Simulation summary

According to DFT (PBEsol), sulfur incorporated on the oxygen sublattice in η-Ti3Cu3O (substitution level 1/4) (remark: doubtful: the average over energy may be far from the value at the Fermi level itself, and can even change the other way) has a DOS within ~0.4 eV of E_F of 0.895 states/eV per atom.

According to r2SCAN meta-GGA, nitrogen incorporated on the carbon sublattice in Hf4C2SbTe in P-6m2 (substitution level 1/8) has a DOS within ~0.4 eV of E_F of 0.302 states/eV per atom.